Calculated properties

InGaZnO4 in the amorphous state, O atom (neighbours Ga at 1.82 Å (which has 4 O), Zn at 1.90 Å (4 O), Zn at 2.05 Å (4 O); 2.6 Å from the defect) at interstitial H (charge -1; as H on metal; nearest metals In at 1.8 Å, In at 1.9 Å, Ga at 3.1 Å, Ga at 3.2 Å and Zn at 3.4 Å) | r2SCAN ΔSCF (remark: not checked against measurements; a learned potential made the glass; usually not the lowest form at this charge; includes a lasting rearrangement of the glass; without the cell's charged background, about 0.2 eV higher per unit of positive charge) | O 1s XPS binding energy shift vs. the mean over O atoms in the defect-free film: -0.12 eV